PBE+D3(BJ) predicts that As2B3N6Y in #156 has a density of 4.198 g/cm³, a mean distance to the nearest neighbour of 1.779 Å, a lattice constant a of 2.729 Å, a lattice constant c of 21.79 Å and a mean distance from the Y site to its 3 nearest neighbours of 2.093 Å. GGA-PBEsol gives ordered Sc0.6Ga0.4N in #139 a density of 5.432 g/cm³, a mean distance to the nearest neighbour of 2.091 Å, a lattice constant a of 3.132 Å, a lattice constant c of 21.46 Å and a mean distance from the Ga site to its 6 nearest neighbours of 2.161 Å. rev-vdW-DF2 gives ordered ZrS1.5Te0.5 in #31 a density of 4.575 g/cm³, a mean distance to the nearest neighbour of 2.583 Å, a lattice constant a of 3.600 Å, a lattice constant b of 13.04 Å, a lattice constant c of 6.281 Å and a mean distance from the Zr site to its 6 nearest neighbours of 2.673 Å. GGA-PBEsol predicts that Mg3NiO4 in #221 (remark: not the ground state) has a density of 4.474 g/cm³, a mean distance to the nearest neighbour of 2.086 Å, a lattice constant a of 4.172 Å and a mean distance from the Ni site to its 6 nearest neighbours of 2.086 Å. GGA-PBEsol predicts that Hf2ZrNbSi4 in Pmm2 has a density of 8.031 g/cm³, a mean distance to the nearest neighbour of 2.656 Å, a lattice constant a of 3.766 Å, a lattice constant b of 7.500 Å, a lattice constant c of 4.783 Å and a mean distance from the Nb site to its 12 nearest neighbours of 2.910 Å. GGA-PBE predicts that MoNbSe8V2 in #47 has a density of 5.838 g/cm³, a mean distance to the nearest neighbour of 2.484 Å, a lattice constant a of 3.408 Å, a lattice constant b of 8.745 Å, a lattice constant c of 8.803 Å and a mean distance from the Se site to its 3 nearest neighbours of 2.518 Å. GGA-PBEsol gives MoWO5 in I4mm a density of 4.845 g/cm³, a mean distance to the nearest neighbour of 1.869 Å, a lattice constant a of 5.223 Å, a lattice constant c of 9.039 Å and a mean distance from the Mo site to its 5 nearest neighbours of 1.888 Å. GGA-PBEsol predicts that Hf2VN3 in P21/m has a density of 11.86 g/cm³, a mean distance to the nearest neighbour of 2.153 Å, a lattice constant a of 5.336 Å, a lattice constant b of 3.109 Å, a lattice constant c of 7.599 Å and a β of the conventional cell of 90.86 °. Experiment gives AlCo (Pm-3m) a density of 6.1 g/cm³. GGA-PBEsol predicts that AlCo in #187 has a density of 5.997 g/cm³, a mean distance to the nearest neighbour of 2.441 Å, a lattice constant a of 2.706 Å, a lattice constant c of 3.753 Å and a mean distance from the Al site to its 6 nearest neighbours of 2.441 Å. GGA-PBEsol gives IrCuAl in P3m1 a density of 11.69 g/cm³, a mean distance to the nearest neighbour of 2.538 Å, a lattice constant a of 2.760 Å, a lattice constant c of 6.089 Å and a mean distance from the Ir site to its 12 nearest neighbours of 2.682 Å. r²SCAN gives CdGeSc in #186 a density of 6.447 g/cm³, a mean distance to the nearest neighbour of 2.810 Å, a lattice constant a of 4.614 Å, a lattice constant c of 6.426 Å and a mean distance from the Cd site to its 7 nearest neighbours of 2.917 Å. As measured, InS (Pnnm) has a density of 5.18 g/cm³. PBE+D3(BJ) predicts that InS in #194 (from an initial WZ structure) has a density of 4.496 g/cm³, a mean distance to the nearest neighbour of 2.752 Å, a lattice constant a of 4.771 Å, a lattice constant c of 5.505 Å and a shortest distance from In to another atom of 2.752 Å. rev-vdW-DF2 gives Ga2Se2Te in #166 a density of 5.935 g/cm³, a mean distance to the nearest neighbour of 2.616 Å, a lattice constant a of 3.804 Å, a lattice constant c of 28.46 Å and a mean distance from the Ga site to its 6 nearest neighbours of 2.757 Å. In experiments on FePt (P4/mmm), a = 2.719, c = 3.722 Å (CuAu type (L1_0), primitive tetragonal cell, c/a = 1.369). In experiments on FePt (tetraferroplatinum, P4/mmm), the density is 15.07 g/cm³. GGA-PBEsol gives L10 FePt (remark: not the ground state) a density of 15.65 g/cm³, a mean distance to the nearest neighbour of 2.642 Å, a lattice constant a of 2.701 Å, a lattice constant c of 3.651 Å and a mean distance from the Fe site to its 12 nearest neighbours of 2.662 Å. Measurements on O2Sn (P42/mnm) find a density of 7 g/cm³ (288 to 298 K). GGA-PBE gives O2Sn in #137 a density of 7.007 g/cm³, a lattice constant a of 3.598 Å and a lattice constant c of 5.519 Å. GGA-PBEsol gives CoIrRuSi6 in #107 a density of 6.790 g/cm³, a mean distance to the nearest neighbour of 2.363 Å, a lattice constant a of 3.800 Å, a lattice constant c of 17.64 Å and a mean distance from the Ir site to its 8 nearest neighbours of 2.459 Å. r²SCAN predicts that Hf2O8SiTi in #6 has a density of 7.224 g/cm³, a mean distance to the nearest neighbour of 1.919 Å, a lattice constant a of 4.576 Å, a lattice constant b of 3.046 Å, a lattice constant c of 9.252 Å and a β of the conventional cell of 91.04 °. r²SCAN predicts that Ag7NaO4 in #166 has a density of 6.470 g/cm³, a mean distance to the nearest neighbour of 2.061 Å, a lattice constant a of 6.561 Å, a lattice constant c of 17.39 Å and a mean distance from the Na site to its 2 nearest neighbours of 2.125 Å. PBE+D3(BJ) predicts that BInNSb in #187 has a density of 5.660 g/cm³, a mean distance to the nearest neighbour of 2.112 Å, a lattice constant a of 3.657 Å, a lattice constant c of 6.620 Å and a mean distance from the In site to its 3 nearest neighbours of 2.112 Å. When Ga2MnO4 (Fd-3m) is measured, a = 8.435 Å (partly inverse spinel, inversion parameter 0.10). GGA-PBEsol predicts that normal spinel Ga2MnO4 has a density of 5.740 g/cm³, a mean distance to the nearest neighbour of 2.004 Å, a lattice constant a of 8.425 Å and a mean distance from the Ga site to its 6 nearest neighbours of 2.003 Å. GGA-PBEsol gives Pb2Al3 in Immm a density of 7.302 g/cm³, a mean distance to the nearest neighbour of 2.891 Å, a lattice constant a of 3.301 Å, a lattice constant b of 3.775 Å, a lattice constant c of 18.08 Å and a mean distance from the Pb site to its 12 nearest neighbours of 3.385 Å. GGA-PBEsol gives AgAuSc2 in #225 a density of 8.591 g/cm³, a mean distance to the nearest neighbour of 2.915 Å, a lattice constant a of 6.733 Å and a mean distance from the Sc site to its 8 nearest neighbours of 2.915 Å. DFT-LDA predicts that Al3As5PSb3 in #156 has a density of 4.489 g/cm³, a mean distance to the nearest neighbour of 2.512 Å, a lattice constant a of 3.939 Å, a lattice constant c of 23.45 Å and a mean distance from the Sb site to its 4 nearest neighbours of 2.813 Å. GGA-PBEsol predicts that C3InTl3 in #187 has a density of 9.333 g/cm³, a lattice constant a of 3.870 Å, a lattice constant c of 10.48 Å and a mean distance from the Tl site to its first shell of neighbours of 2.336 Å. As measured, CsI3Pb (Pm-3m) has a = 6.289 Å (cubic perovskite). GGA-PBEsol gives CsI3Pb in #221 a density of 4.929 g/cm³, a mean distance to the nearest neighbour of 3.378 Å, a lattice constant a of 6.239 Å and a mean distance from the I site to its 2 nearest neighbours of 3.119 Å. GGA-PBE predicts that ordered In0.75Ga0.25P0.75As0.25 in #46 has a density of 4.701 g/cm³, a mean distance to the nearest neighbour of 2.493 Å, a lattice constant a of 8.337 Å, a lattice constant b of 8.355 Å and a lattice constant c of 11.80 Å. GGA-PBE predicts that AsBiGaIn in #156 has a density of 6.156 g/cm³, a mean distance to the nearest neighbour of 2.692 Å, a lattice constant a of 4.425 Å, a lattice constant c of 7.450 Å and a mean distance from the Bi site to its 4 nearest neighbours of 2.860 Å. Measurements on unstrained C3La2 (I-43d) find a density of 6.079 g/cm³ (X-ray density). GGA-PBE predicts that Pu2C3-type C3La2 ((001) in-plane biaxial strain of +0.8%) has a density of 6.006 g/cm³, a mean distance to the nearest neighbour of 1.873 Å, a shortest distance from La to its first shell of neighbours of 2.692 Å, a longest distance from La to its first shell of neighbours of 3.028 Å and a strain normal to the (001) plane of -0.496 %. GGA-PBE gives GaSb2Y in #156 a density of 4.610 g/cm³, a mean distance to the nearest neighbour of 2.787 Å, a lattice constant a of 4.574 Å, a lattice constant c of 7.994 Å and a mean distance from the Sb site to its 4 nearest neighbours of 2.875 Å. In the lab, Se2Si (Ibam) shows a density of 3.65 g/cm³. GGA-PBE predicts that Se2Si in #122 has a density of 3.744 g/cm³, a mean distance to the nearest neighbour of 2.312 Å, a lattice constant a of 5.986 Å, a lattice constant c of 9.210 Å and a mean distance from the Se site to its 2 nearest neighbours of 2.312 Å. GGA-PBEsol predicts that BaMgO6TiZr in #216 has a density of 5.104 g/cm³, a mean distance to the nearest neighbour of 2.138 Å, a lattice constant a of 8.022 Å and a mean distance from the Mg site to its 12 nearest neighbours of 2.837 Å. GGA-PBEsol gives Zr6BSnSi in P-62m a density of 6.769 g/cm³, a mean distance to the nearest neighbour of 2.710 Å, a lattice constant a of 7.421 Å and a lattice constant c of 7.252 Å.